Computed values

La2Rh2Sn3Ge in Amm2
functional: r2SCAN meta-GGA
formation enthalpy: -0.85 eV/atom